PBEsol + Landauer transport run on O interstitial at the asymmetric Σ33 (-2 -13 5)/(-3 -3 2) grain boundary in bcc Mo (misorientation angle 33.6°), site ranked 1 of 90 from the most stable by a learned potential, 0.72 solute atoms per nm² (remark: the same calculation in r2SCAN missed its lab check on pure metals' clean boundaries) finished: ΔRA relative to the clean boundary = 0.037 fΩ m², AR = 0.850 fΩ m², mean probability of electron backscattering into the (-2 -13 5) grain for incidence from that grain = 52.0 %, mean probability of electron backscattering into the (-3 -3 2) grain for incidence from that grain = 51.2 %, Landauer conductance per unit area = 0.6073 ×10¹⁵ S/m²
PBEsol + Landauer transport run on silicon impurity at a Σ13 (320)/[001] symmetric tilt grain boundary in face-centered cubic copper, substituting for Cu, 1.45 solute atoms per nm² (remark: the same calculation in r2SCAN missed its lab check on pure metals' clean boundaries; may not be converged) finished: ΔRA relative to the clean boundary = 0.067 fΩ m², AR = 0.183 fΩ m², mean reflection coefficient for electrons = 17.6 %, Landauer conductance per unit area = 0.9619 ×10¹⁵ S/m²
PBEsol + Landauer transport run on Ta impurity at the hcp Ru (10-12)[1-210] symmetric tilt GB, substituting for Ru, 2.92 solute atoms per nm² (remark: the same calculation in r2SCAN missed its lab check on pure metals' clean boundaries; may not be converged) finished: ΔRA relative to the clean boundary = -0.005 fΩ m², AR = 0.539 fΩ m², mean reflection coefficient for electrons = 48.3 %, Landauer conductance per unit area = 0.8948 ×10¹⁵ S/m²